Calculated properties

- hexagonal Ru5Ta (P-62m, hexagonal): r2SCAN+rVV10 volume 14.1 Å³/atom
- hexagonal SSc2 (P6_3/mmc, hexagonal), on the lattice of Sc2Se: DFT-PBEsol phonon-limited in-plane resistivity ρab at 300 K 83.59 μΩ-cm, c-axis resistivity due to electron-phonon scattering at 300 K 69.05 μΩ-cm, λ 0.533, average distance an electron travels between collisions at 300 K 1.799 nm
- cubic MgPtRhSc (F-43m, cubic): DFT-PBEsol (remark: without LO-TO splitting) highest phonon wavenumber at q = 0 (without LO–TO splitting) 304 1/cm
- tetragonal Al3Co2Cu (P4/mmm, tetragonal): PET-OMat-S (machine-learned potential) volume 12.2 Å³/atom
- TaWV2P4 (Fmm2): r2SCAN+SOC density of states N(E) averaged over approximately EF ± 0.2 eV 0.404 states/eV per atom
- trigonal vanadium(II) bromide (P-3m1, trigonal): GW (G0W0 from r2SCAN) calculated energy band gap 3.70 eV
- WMnCrAl (F-43m): DFT (LDA) density of states N(E) averaged over approximately EF ± 0.2 eV 1.047 states/eV per atom, mean carrier speed at the Fermi energy 2.124 10⁵ m/s, spin polarization near the Fermi level -41.08 %, maximum local spin moment 0.976 Bohr magnetons
- orthorhombic Hf2MoNb3 (Cmmm, orthorhombic): DFT-r2SCAN average bond length from Nb to its 12 closest atoms 3.021 Å
- rhombohedral AlInPSb (R3m, rhombohedral): DFT-HSE06 calculated min. direct gap 0.340 eV
- tetragonal Hf5Ta3V4 (I4mm, tetragonal): optB88-vdW density of states N(E) averaged over approximately EF ± 0.4 eV 1.330 states/eV per atom
- tetragonal AsCo4Ni4P3 (I4mm, tetragonal), at 5 GPa: DFT-HSE06 volume 10.8 Å³/atom
- delafossite CoO2Pd (R-3m, rhombohedral), at 2.5 GPa: SevenNet-l3i5 (machine-learned potential) volume 11.3 Å³/atom
- rhombohedral MoSeTe (R3m, rhombohedral), -1.5% biaxial strain in the (0001) plane: r2SCAN+rVV10 calculated energy band gap 0.90 eV
- rhombohedral AlIn2LuS6 (R3, rhombohedral): DFT-PBEsol volume 20.9 Å³/atom
- trigonal Sc3SeTe2 (P-3m1, trigonal), -4.5% uniaxial strain along [0001]: optB88-vdW (remark: without LO-TO splitting) highest phonon wavenumber at q = 0 (without LO–TO splitting) 228 1/cm
- trigonal Al8As3P4Sb (P3m1, trigonal), -1.5% uniaxial strain along [11-20]: DFT-r2SCAN volume 22.2 Å³/atom
- monoclinic GdOSi (C2/m, monoclinic): DFT-r2SCAN E_f -2.29 eV atom⁻¹
- orthorhombic Ag2Cu3Sr (Imm2, orthorhombic): DFT-r2SCAN volume 18.2 Å³/atom
- cubic Hf3Rh4Sb4Ti (P-43m, cubic): rSCAN volume 20.1 Å³/atom
- cubic AuNi4Zr (F-43m, cubic): PET-OMat-S (machine-learned potential) volume 13.3 Å³/atom
- rhombohedral HfO3Sn (R3m, rhombohedral): PET-OMAD-S (machine-learned potential) bulk modulus K 128 GPa
- ScNi2P2 (P-3m1): PET-OMat-S (machine-learned potential) elastic stiffness coefficient c44 52.90 GPa, Voigt-Reuss-Hill Poisson ratio ν_VRH 0.324, polycrystalline longitudinal sound velocity 6.291 km s⁻¹, shear sound speed (polycrystalline) 3.213 km s⁻¹, Debye temperature from elastic constants 439.7 K
- trigonal CHf2N4 (P-3m1, trigonal), -2% uniaxial strain along [0001]: PET-OMat-S (machine-learned potential) strain energy per atom 4.247 meV per atom, σ (uniaxial, tension positive) -5.409 GPa
- YNiSi2 (Amm2): DFT-r2SCAN E_f -0.47 eV atom⁻¹
- tetragonal Ga2YZn2 (I4/mmm, tetragonal): DFT-PBEsol elastic stiffness coefficient c33 135.9 GPa, elastic stiffness coefficient c44 51.14 GPa, Voigt-Reuss-Hill Poisson ratio ν_VRH 0.288, polycrystalline longitudinal sound velocity 4.593 km s⁻¹, shear sound speed (polycrystalline) 2.505 km s⁻¹, Debye temperature from elastic constants 320.0 K
- monoclinic KMgRbSe4Zn2 (Cm, monoclinic): DFT (LDA) electron effective mass 0.18 m_e
- tetragonal Cu2V3 (I4/mmm, tetragonal): DFT-HSE06 calculated energy band gap 0.00 eV
- tetragonal LiNaRaSe4Sn (I-4, tetragonal), +1.2% uniaxial strain along [001]: DFT-PBEsol lowest q = 0 optical phonon frequency ν_opt (minus sign if imaginary) 52.91 1/cm, one-third of the trace of the high-frequency dielectric tensor 5.818, polarization-averaged long-wavelength refractive index 2.412, extraordinary minus ordinary refractive index -0.015
- hexagonal Co2TeY2 (P-6m2, hexagonal): DFT (LDA) calculated energy band gap 0.00 eV
- rhombohedral LaLuO6SiZn (R3, rhombohedral): DFT-PBEsol harmonic average of the effective mass of holes over crystal directions 2.073 m_e, GH 73.65 GPa, Hill Young's modulus EH 192.9 GPa, elastic stiffness coefficient c11 294.9 GPa, elastic stiffness coefficient c12 139.1 GPa, elastic stiffness coefficient c13 93.66 GPa
- CsIrSe2 (R3m): TM harmonic average of the effective mass of holes over crystal directions 0.864 m_e
- AgFeI4 (I-4): DFT-PBEsol (remark: not the ground state) net magnetic moment μ 0.83 Bohr magnetons per atom